Q: What does r2SCAN give for the (110) surface of Ta5Ru [P4/mmm] (4.5 Å film)?
A: The density of states N(E) averaged over approximately EF ± 0.2 eV is 1.196 states/eV per atom.